First-principles data

Within DFT (r2SCAN), Ni5Al in Cmmm is found to have a rigidity modulus of 99.3 GPa, an elastic modulus of 257 GPa, a Poisson's ratio of 0.29, a volumetric mass density of 8.20 g/cc, a B of 205 GPa and an A^U of 1.1.
Within DFT (r2SCAN), CCa2GaNi2 in Immm, no. 71 is found to have a rigidity modulus of 38.7 GPa, an elastic modulus of 100 GPa, a Poisson's ratio of 0.30, a volumetric mass density of 4.34 g/cc, a B of 77.2 GPa and an A^U of 2.0.
Within DFT (r2SCAN), GaLa6Sn in P4/mmm, no. 123 is found to have a rigidity modulus of 23.1 GPa, an elastic modulus of 58.5 GPa, a Poisson's ratio of 0.27, a volumetric mass density of 6.79 g/cc, a B of 41.7 GPa and an A^U of 0.31.
In experiments on Cu2GdO8RuSr2 (P4/mmm), the bulk modulus is 147 GPa (tetragonal, powder, Birch-Murnaghan fit to 32 GPa, with pressure derivative 8.5, synchrotron XRD). Within DFT (r2SCAN), Ru-1212 (Cu2GdO8RuSr2) in P4/mmm, no. 123 is found to have a rigidity modulus of 74.1 GPa, an elastic modulus of 191 GPa, a Poisson's ratio of 0.29, a volumetric mass density of 6.71 g/cc, a B of 143 GPa and an A^U of 0.67.
AgErO8W2 in C2/m, no. 12 was studied in DFT (r2SCAN), where its rigidity modulus equals 45.6 GPa, its elastic modulus equals 122 GPa, its Poisson's ratio equals 0.33, its volumetric mass density equals 8.54 g/cc, its B equals 120 GPa and its A^U equals 0.46.
MoNaO8P2 in P212121, no. 19 was studied in r2SCAN+U, where its rigidity modulus equals 23.9 GPa, its elastic modulus equals 58.0 GPa, its Poisson's ratio equals 0.21, its volumetric mass density equals 3.30 g/cc, its B equals 27.3 GPa and its A^U equals 2.8.
HfP6Y5 in C2/m, no. 12 was studied in DFT (r2SCAN), where its rigidity modulus equals 71.0 GPa, its elastic modulus equals 172 GPa, its Poisson's ratio equals 0.21, its volumetric mass density equals 5.12 g/cc, its B equals 99.4 GPa and its A^U equals 0.41.
SeTe2 in P63mc, no. 186 was studied in r2SCAN+rVV10, where its rigidity modulus equals 14.1 GPa, its elastic modulus equals 36.3 GPa, its Poisson's ratio equals 0.28, its volumetric mass density equals 6.07 g/cc, its B equals 25.5 GPa and its A^U equals 1.2.
Within r2SCAN+U, Fe2GeO5 in Cmcm, no. 63 is found to have a rigidity modulus of 77.9 GPa, an elastic modulus of 206 GPa, a Poisson's ratio of 0.32, a volumetric mass density of 4.95 g/cc, a B of 196 GPa and an A^U of 0.39.
DyAl2Si2 in P-3m1 was studied in DFT (r2SCAN), where its rigidity modulus equals 47.1 GPa, its elastic modulus equals 119 GPa, its Poisson's ratio equals 0.27, its volumetric mass density equals 4.55 g/cc, its B equals 84.8 GPa and its A^U equals 0.60.
Within DFT (r2SCAN), PdZn3 in Pmmn, no. 59 is found to have a rigidity modulus of 43.2 GPa, an elastic modulus of 117 GPa, a Poisson's ratio of 0.35, a volumetric mass density of 9.06 g/cc, a B of 130 GPa and an A^U of 0.93.
In experiments on BaSnS2 (monoclinic, P21/c), the density is 4.65 g/cm³ (calculated from X-ray cell). Within r2SCAN+rVV10, BaSnS2 in Pm is found to have a rigidity modulus of 23.3 GPa, an elastic modulus of 59.2 GPa, a Poisson's ratio of 0.27, a volumetric mass density of 4.77 g/cc, a B of 41.8 GPa and an A^U of 1.0.
Within DFT (r2SCAN), ScMoGe in Pnma is found to have a rigidity modulus of 85.0 GPa, an elastic modulus of 213 GPa, a Poisson's ratio of 0.25, a volumetric mass density of 6.77 g/cc, a B of 141 GPa and an A^U of 0.53.
Within r2SCAN+rVV10, SrCaLa2Se4 in P2/m is found to have a rigidity modulus of 35.2 GPa, an elastic modulus of 88.8 GPa, a Poisson's ratio of 0.26, a volumetric mass density of 5.36 g/cc, a B of 61.5 GPa and an A^U of 1.7.
Within DFT (r2SCAN), Nb7Ti in I4/mmm, no. 139 is found to have a rigidity modulus of 19.4 GPa, an elastic modulus of 55.9 GPa, a Poisson's ratio of 0.44, a volumetric mass density of 8.09 g/cc, a B of 165 GPa and an A^U of 4.9.
NaO12P3Ti2 in R-3c, no. 167 was studied in DFT (r2SCAN), where its rigidity modulus equals 61.4 GPa, its elastic modulus equals 157 GPa, its Poisson's ratio equals 0.28, its volumetric mass density equals 2.93 g/cc, its B equals 114 GPa and its A^U equals 0.27.
AgGaLa in C2/m, no. 12 was studied in DFT (r2SCAN), where its rigidity modulus equals 30.6 GPa, its elastic modulus equals 78.8 GPa, its Poisson's ratio equals 0.29, its volumetric mass density equals 7.32 g/cc, its B equals 59.4 GPa and its A^U equals 0.40.
Within DFT (r2SCAN), Ba3In4O9 in R32, no. 155 is found to have a rigidity modulus of 47.8 GPa, an elastic modulus of 127 GPa, a Poisson's ratio of 0.32, a volumetric mass density of 6.83 g/cc, a B of 121 GPa and an A^U of 1.1.
Within r2SCAN+rVV10, CuSb6O8(SO4)2 in P-1 is found to have a rigidity modulus of 21.7 GPa, an elastic modulus of 55.9 GPa, a Poisson's ratio of 0.29, a volumetric mass density of 5.10 g/cc, a B of 43.4 GPa and an A^U of 1.4.
Within DFT (r2SCAN), Ag2Mg3Y3 in P-62m, no. 189 is found to have a rigidity modulus of 11.8 GPa, an elastic modulus of 32.9 GPa, a Poisson's ratio of 0.40, a volumetric mass density of 4.52 g/cc, a B of 53.3 GPa and an A^U of 0.14.
Within DFT (r2SCAN), Ba3O5TeYb2 in P4/mmm, no. 123 is found to have a rigidity modulus of 35.9 GPa, an elastic modulus of 92.5 GPa, a Poisson's ratio of 0.29, a volumetric mass density of 7.10 g/cc, a B of 67.7 GPa and an A^U of 0.31.
Within DFT (r2SCAN), Sc4Se3Zn in Cmmm, no. 65 is found to have a rigidity modulus of 45.9 GPa, an elastic modulus of 116 GPa, a Poisson's ratio of 0.26, a volumetric mass density of 4.90 g/cc, a B of 79.7 GPa and an A^U of 0.93.
Within DFT (r2SCAN), Au5Sc4Ti in P4/mmm, no. 123 is found to have a rigidity modulus of 39.4 GPa, an elastic modulus of 107 GPa, a Poisson's ratio of 0.35, a volumetric mass density of 10.6 g/cc, a B of 120 GPa and an A^U of 0.94.
Within DFT (r2SCAN), Ba2Ge3SnZn4 in P-4m2, no. 115 is found to have a rigidity modulus of 35.3 GPa, an elastic modulus of 88.2 GPa, a Poisson's ratio of 0.25, a volumetric mass density of 6.44 g/cc, a B of 58.5 GPa and an A^U of 0.15.
C2H10As2N2O4 in C2/c, no. 15 was studied in r2SCAN+rVV10, where its rigidity modulus equals 9.0 GPa, its elastic modulus equals 23.5 GPa, its Poisson's ratio equals 0.30, its volumetric mass density equals 2.38 g/cc, its B equals 19.0 GPa and its A^U equals 1.1.
Within r2SCAN+U, O4TiV in Pm, no. 6 is found to have a rigidity modulus of 62.3 GPa, an elastic modulus of 167 GPa, a Poisson's ratio of 0.34, a volumetric mass density of 3.99 g/cc, a B of 167 GPa and an A^U of 0.91.
InNiS3Ti in P21/m, no. 11 was studied in DFT (r2SCAN), where its rigidity modulus equals 23.8 GPa, its elastic modulus equals 58.5 GPa, its Poisson's ratio equals 0.23, its volumetric mass density equals 4.51 g/cc, its B equals 31.9 GPa and its A^U equals 1.7.
H2Na2Pd in I4/mmm, no. 139 was studied in DFT (r2SCAN), where its rigidity modulus equals 20.0 GPa, its elastic modulus equals 49.2 GPa, its Poisson's ratio equals 0.23, its volumetric mass density equals 3.64 g/cc, its B equals 30.2 GPa and its A^U equals 0.38.
ZrGeTeSe3 in Cmc21 was studied in r2SCAN+rVV10, where its rigidity modulus equals 20.7 GPa, its elastic modulus equals 50.2 GPa, its Poisson's ratio equals 0.21, its volumetric mass density equals 5.66 g/cc, its B equals 24.9 GPa and its A^U equals 1.7.
SrCo2Al5 in Immm was studied in DFT (r2SCAN), where its rigidity modulus equals 50.6 GPa, its elastic modulus equals 120 GPa, its Poisson's ratio equals 0.18, its volumetric mass density equals 4.04 g/cc, its B equals 60.2 GPa and its A^U equals 0.45.
GeSn3 in P-4m2, no. 115 was studied in DFT (r2SCAN), where its rigidity modulus equals 29.2 GPa, its elastic modulus equals 72.8 GPa, its Poisson's ratio equals 0.25, its volumetric mass density equals 5.55 g/cc, its B equals 47.7 GPa and its A^U equals 0.37.
BrF6K in R-3m, no. 166 was studied in DFT (r2SCAN), where its rigidity modulus equals 9.5 GPa, its elastic modulus equals 24.7 GPa, its Poisson's ratio equals 0.30, its volumetric mass density equals 3.20 g/cc, its B equals 20.9 GPa and its A^U equals 0.56.